formula	symmetry	system	theory	theoretical smallest direct gap [eV]
Ba2MgS2Br2	I4/mmm	(100) plane strained biaxially by +2%	r2SCANh	3.777
HfSSe	C2/m	-	HSE06	1.387